Compound & Symmetry & System & Theory & Remark & Result \\
\hline
RaSnCl$_{6}$ & #148 & - & DFT (PBEsol) & - & directionally averaged hole effective mass (harmonic mean) 1.793 m0 \\
Tl$_{2}$YBiS$_{4}$ & #10 & - & DFT (PBEsol) & - & directionally averaged hole effective mass (harmonic mean) 0.391 m0; Hill-averaged shear modulus G$_{H}$ 26.48 GPa; isotropic Young's modulus in the Voigt–Reuss–Hill (VRH) scheme 67.49 GPa; Poisson's ratio (Hill) 0.274; longitudinal sound speed in the polycrystalline material 3.551 km s⁻¹ \\
TiW$_{2}$O$_{8}$ & #164 & fixed ZrW$_{2}$O$_{8}$ cell & rev-vdW-DF2 & - & directionally averaged hole effective mass (harmonic mean) 4.007 m0 \\
YSeF (yttrium fluoroselenide) & #12 & - & DFT (PBEsol) & - & directionally averaged hole effective mass (harmonic mean) 0.806 m0 \\
AuPS$_{2}$ & #6 & - & vdW-DF3-opt2 & - & directionally averaged hole effective mass (harmonic mean) 0.815 m0 \\
GaAl$_{7}$Sb$_{2}$As$_{6}$ & #6 & - & DFT (r2SCAN) & - & directionally averaged hole effective mass (harmonic mean) 0.238 m0 \\
InScZnO$_{4}$ & #160 & +2% biaxial strain parallel to (0001), zero out-of-plane strain & DFT (r2SCAN) & doubtful: two programs disagree under PBEsol & directionally averaged hole effective mass (harmonic mean) 2.396 m0 \\
Ge$_{6}$SSe$_{3}$Te$_{2}$ & #156 & +3% biaxial strain parallel to (0001), zero out-of-plane strain & DFT (r2SCAN) & - & directionally averaged hole effective mass (harmonic mean) 0.389 m0; average of the two in-plane principal stresses (tension taken as positive) 3.277 GPa \\
zinc-blende SiGe & - & uniaxial strain ε = -1% along [001] & OFR2 & - & directionally averaged hole effective mass (harmonic mean) 0.176 m0; strain-induced change in total energy 1.076 meV atom⁻¹; σ (uniaxial, tension positive) -1.141 GPa \\
Sr$_{3}$CoC$_{3}$P$_{2}$N & #6 & - & DFT (PBEsol) & - & directionally averaged hole effective mass (harmonic mean) 0.678 m0 \\
CsSrBi & P4/nmm & at 2 GPa & mBJ & doubtful & directionally averaged hole effective mass (harmonic mean) 0.973 m0 \\
palmierite-type K$_{2}$PbMo$_{2}$O$_{8}$ & - & - & DFT (r2SCAN) & - & directionally averaged hole effective mass (harmonic mean) 1.012 m0 \\
InGaAlSe$_{3}$ & #8 & - & rev-vdW-DF2 & - & directionally averaged hole effective mass (harmonic mean) 0.769 m0 \\
ScLuO$_{3}$ & #167 & - & DFT (PBEsol) & - & directionally averaged hole effective mass (harmonic mean) 0.813 m0 \\
NaAlAsH & #186 & - & EV93 & - & directionally averaged hole effective mass (harmonic mean) 0.364 m0 \\
Y$_{3}$TaO$_{7}$ & #63 & - & r²SCAN-L & - & directionally averaged hole effective mass (harmonic mean) 1.804 m0 \\